Simulation summary

Calculations on Al$_2$GaB$_6$ in R$\bar{3}$m with r²SCAN yield a ΔH$_f$ of 0.12 eV/atom.
Calculations on LaRuP in P6$_3$/mmc with SCAN yield a ΔH$_f$ of -1.04 eV/atom.